First-principles data

beta-silicon nitride, interstitial Fe, ground-state structure at each charge state q; DD-r2SCAN (remark: the supercell may bias an open shell's anisotropy; not checked against measurements); formation energy sensitivity to equibiaxial tensile strain in the (001) plane for the defect with charge 0, ∂E_form/∂ε: 10 meV/%; formation energy change per unit tensile strain under [100] uniaxial stress, defect charge 0: 3 meV/%
ordered Hf0.5Zr0.5O2 in Pc, defect pair of Mg on the Hf site and Ta on the Hf site, ordered phase of the alloy, minimum-energy defect configuration at each q; r²SCAN (remark: the supercell may bias an open shell's anisotropy; not checked against measurements); gradient of formation energy against tensile biaxial strain, (001) plane, charge -2, p-type limit (EF at VBM): 17 meV/%; dE_f/dε (uniaxial stress ∥ [100], tensile ε > 0, q = -2, EF = E_VBM): 47 meV/%
monoclinic HfO2 in P21/c, Sr on Hf's site next to a vacancy of O, in its lowest form at each charge; HSE (remark: the supercell may bias an open shell's anisotropy; not checked against measurements); gradient of formation energy against tensile biaxial strain, (001) plane, charge -1, p-type limit (EF at VBM): -195 meV/%; dE_f/dε (uniaxial stress ∥ [100], tensile ε > 0, q = -1, EF = E_VBM): -78 meV/%
alpha-alumina, defect pair of Y on the Al site and Y on the Al site, ground-state structure at each charge state q; r²SCAN (remark: the supercell may bias an open shell's anisotropy; not checked against measurements); gradient of formation energy against tensile biaxial strain, (001) plane, charge +1, p-type limit (EF at VBM): -776 meV/%; strain sensitivity of the defect formation energy under [100] uniaxial tensile stress, signed minimum over orientations (q = +1, Fermi level at VBM): -300 meV/%; formation energy change per unit tensile strain under [100] uniaxial stress, highest value over orientations, q = +1, EF at the valence band maximum: -257 meV/%
sinoite (disilicon dinitride oxide), defect pair of C on the N site and P on the Si site, ground-state structure at each charge state q; DD-r2SCAN (remark: the supercell may bias an open shell's anisotropy; not checked against measurements); gradient of formation energy against tensile biaxial strain, (001) plane, charge +1, p-type limit (EF at VBM): 67 meV/%; dE_f/dε (uniaxial stress ∥ [100], tensile ε > 0, q = +1, EF = E_VBM): 57 meV/%
rutile tin dioxide, defect pair of Al on the Sn site and Ga on the Sn site, ground-state structure at each charge state q; DD-r2SCAN (remark: the supercell may bias an open shell's anisotropy; not checked against measurements); gradient of formation energy against tensile biaxial strain, (001) plane, charge -1, p-type limit (EF at VBM): 117 meV/%; dE_f/dε (uniaxial stress ∥ [100], tensile ε > 0, q = -1, EF = E_VBM): 23 meV/%
rhombohedral LaAlO3 in R-3c, Hf on Al's site next to Sr on La's site, in its lowest form at each charge; HSEsol (remark: rough, as the host's stress is far from linear; the supercell may bias an open shell's anisotropy; not checked against measurements); gradient of formation energy against tensile biaxial strain, (001) plane, charge +1, p-type limit (EF at VBM): -343 meV/%; strain sensitivity of the defect formation energy under [100] uniaxial tensile stress, signed minimum over orientations (q = +1, Fermi level at VBM): -98 meV/%; formation energy change per unit tensile strain under [100] uniaxial stress, highest value over orientations, q = +1, EF at the valence band maximum: -27 meV/%
monoclinic ZrO2 in P21/c, Al on Zr's site next to Cl on O's site, in its lowest form at each charge; HSEsol (remark: the supercell may bias an open shell's anisotropy; unreliable, as a carrier is only weakly bound; not checked against measurements); gradient of formation energy against tensile biaxial strain, (001) plane, charge -1, p-type limit (EF at VBM): -18 meV/%; dE_f/dε (uniaxial stress ∥ [100], tensile ε > 0, q = -1, EF = E_VBM): -76 meV/%
alpha-quartz SiO2 in P3221, Hf on Si's site next to interstitial O, in its lowest form at each charge; r²SCAN (remark: the supercell may bias an open shell's anisotropy; not checked against measurements); gradient of formation energy against tensile biaxial strain, (001) plane, charge -1, p-type limit (EF at VBM): -130 meV/%; strain sensitivity of the defect formation energy under [100] uniaxial tensile stress, signed minimum over orientations (q = -1, Fermi level at VBM): -97 meV/%; formation energy change per unit tensile strain under [100] uniaxial stress, highest value over orientations, q = -1, EF at the valence band maximum: -4 meV/%
hafnon (hafnium silicate), defect pair of F on the O site and Y on the Hf site, ground-state structure at each charge state q; DD-r2SCAN (remark: the supercell may bias an open shell's anisotropy; not checked against measurements); gradient of formation energy against tensile biaxial strain, (001) plane, charge +1, p-type limit (EF at VBM): -221 meV/%; strain sensitivity of the defect formation energy under [100] uniaxial tensile stress, signed minimum over orientations (q = +1, Fermi level at VBM): -153 meV/%; formation energy change per unit tensile strain under [100] uniaxial stress, highest value over orientations, q = +1, EF at the valence band maximum: -56 meV/%
β-Ga2O3 in C2/m, In on Ga's site next to interstitial O, in its lowest form at each charge; DD-r2SCAN (remark: the pair may not be bound; the supercell may bias an open shell's anisotropy; not checked against measurements); gradient of formation energy against tensile biaxial strain, (001) plane, charge +1, p-type limit (EF at VBM): -259 meV/%; dE_f/dε (uniaxial stress ∥ [100], tensile ε > 0, q = +1, EF = E_VBM): -43 meV/%
cubic scandium oxide in Ia-3, defect pair of N on the O site and N on the O site, ground-state structure at each charge state q; HSE (remark: the supercell may bias an open shell's anisotropy; not checked against measurements); lower bound over defect orientations of the formation energy change per unit tensile biaxial strain in the (001) plane, charge +1, Fermi level at VBM: -120 meV/%; maximum dE_f/dε over defect orientations for biaxial tensile strain in the (001) plane, q = +1, EF at the VBM: 110 meV/%; strain sensitivity of the defect formation energy under [110] uniaxial tensile stress, signed minimum over orientations (q = +1, Fermi level at VBM): -46 meV/%; formation energy change per unit tensile strain under [110] uniaxial stress, highest value over orientations, q = +1, EF at the valence band maximum: 82 meV/%